Calculated properties

| compound | space group | case | method | result |
|---|---|---|---|---|
| gold (Au) | Fm-3m, cubic | Ru replacing Au at the coherent twin interface with (111) twin plane | DFT-r2SCAN | magnetic moment of Ru (on the site nearest the fault plane) 1.80 μB; magnetic moment of Ru (far from the fault) 1.83 μB |
| AlTi2C | P63/mmc, hexagonal | Ru_i migration | DFT-r2SCAN | magnetic moment of Ru (in the lowest state) 0.0 μB; relaxation volume (in the lowest state) 8.8 Å³; shortest Ru-Al distance (in the lowest state) 2.33 Å; shortest Ru-Ti distance (in the lowest state) 2.60 Å |